[PBEsol, of the electrons alone, at long wavelengths] HoCuSnCl6 [R3]: refractive index = 2.031, birefringence = 0.059
[r²SCAN, of the electrons alone, at long wavelengths] NaMgAlF6 [R3]: refractive index = 1.365, birefringence = 0.000
[r²SCAN, of the electrons alone, at long wavelengths] AgVTeO5 [P21/c]: refractive index = 2.202, birefringence = 0.134
[r²SCAN, of the electrons alone, at long wavelengths] Ba2HfO4 [Pnma]: refractive index = 1.771, birefringence = 0.042
[PBEsol, of the electrons alone, at long wavelengths] BaLa2ZnO5 [I4/mcm]: refractive index = 2.216, birefringence = 0.028
[r²SCAN, of the electrons alone, at long wavelengths] CsZnNbTe4 [I-4]: refractive index = 2.499, birefringence = 0.290
[r²SCAN, of the electrons alone, at long wavelengths] Lu3(BO3)(CO3)3 [R-3c]: refractive index = 1.697, birefringence = 0.126
[PBEsol, of the electrons alone, at long wavelengths] LiUO2(BO3) [P1]: refractive index = 2.020, birefringence = 0.322